First-principles data

## CH₃CH₂I(ads) → CH₂CH₂I(ads) + H(ads) on Ru(0001) at a C₂H₅ precoverage of 4.9 nm⁻², periodic surface cell of 1.02 square nanometres
harmonic transition-state theory on RPBE//rev-vdW-DF2 results
remark: the layer has a lower arrangement that the search missed; the barrier may be too high, as the path starts above the reactants' lowest state; the search may have missed a lower arrangement of the layer; the reactant is unbound in this method, so this means little
base-10 logarithm of the forward reaction rate constant in s⁻¹ at 200 °C: -3.1
base-10 logarithm of the forward reaction rate constant in s⁻¹ at 300 °C: -0.5
base-10 logarithm of the forward reaction rate constant in s⁻¹ at 400 °C: 1.4

## Br-exchanged Ge(110):H (one H per top Ge atom) with 0.7 H per nm² converted to Br, in-plane supercell area: 1.36 nm2
HSE06//r²SCAN+rVV10 results
remark: r2SCAN+rVV10 missed its lab check on level shifts
VBM of the upper half of the slab vs. vacuum: -4.84 eV
lowest empty level of the top half of the slab, measured from vacuum: -3.43 eV

## tantalum nitride in P6̄m2, No. 187, gallium impurity atoms dissolved, element-rich limits at μi = μi(pure element) or where a vacancy formation energy reaches zero, other compounds neglected
optB86b-vdW on r²SCAN geometries results
remark: not checked against measurements
equilibrium interstitial diffusion activation energy Q in the Ta-rich limit, measured from its lowest-energy site: 8.83 eV
equilibrium interstitial diffusion activation energy Q in the N-rich limit, measured from its lowest-energy site: 11.50 eV

## monoclinic zirconia in P2₁/c, No. 14, carbon at the oxygen position, on O bonded to 3 Zr at 2.09 Å on average, magnetization 1 μB per cell at charge +5 and 0 μB per cell at charge +4, not the lowest-energy form at charge +5
DD-r²SCAN results
remark: it has rearranged away from the named sites; one charge is never the lowest (negative U)
(5+/4+) level relative to the valence band maximum: 1.74 eV
(5+/4+) level's depth below the conduction band minimum: 4.27 eV